Computed values

crystal & space group & system & theory & remark & result \\
\hline
rhombohedral Ga4Al3PAs6 & R3m & +3% uniaxial strain along [0001] & DFT-HSE06 & - & mean transverse normal strain -0.511 % \\
tetragonal Li2InGaS4 (lithium indium gallium sulfide) & I-4 & - & optB88-vdW & - & atomic volume 22 Å³/atom \\
orthorhombic CuGe2P3 & Imm2 & on the lattice of CuSi2P3 & vdW-DF2 & - & N(E) within ~0.2 eV of E_F 0.073 states/eV per atom \\
tetragonal Ta3TiV2C6 (tantalum titanium vanadium carbide) & P4mm & - & DFT-PBEsol & - & theoretical energy gap 0.0 eV \\
trigonal TaPt2SSe5 & P3m1 & -1.6% biaxial strain in the (0001) plane & TM & - & N(E) within ~0.2 eV of E_F 0.242 states/eV per atom \\
trigonal RbZnInBr6 (rubidium zinc indium bromide) & P312 & - & DFT-PBEsol & - & B_0 15 GPa \\
hexagonal Sc2Sn intermetallic & P6_3/mmc & - & optB88-vdW & - & N(E) within ~0.2 eV of E_F 1.565 states/eV per atom \\
monoclinic Sb4Te4SeS & P2/m & - & HISS & - & theoretical lowest direct bandgap 0.539 eV \\
orthorhombic B5N3PAs & Imm2 & - & PBE0 & - & theoretical lowest direct bandgap 2.057 eV \\
Rb2PdF3Cl & Amm2 & - & DFT-HSE06 & - & theoretical energy gap 3.7 eV \\
rhombohedral NaAgYInI6 & R3 & +1% biaxial strain in the (0001) plane & PET-MAD-S 1.6 (machine-learned potential) & without LO-TO splitting & highest optical phonon frequency at Γ 157 cm⁻¹ \\
trigonal Hf2SSeTe2 & P3m1 & - & optB88-vdW & - & formation enthalpy -1.3 eV atom⁻¹ \\